DFT results

crystal	case	theory	remark	CTL (+2/+1) relative to the m-HfO2 VBM [eV]
O vacancy in the near-interface region of crystalline monoclinic HfO2(001) on amorphous SiO2	site in the amorphous SiO2 film, 2.0 Å off interface 1, CN = 2 (Si)	TASK	one site in one model; a metastable level in HSE06; the same calculation in HSE06 missed its lab check	3.45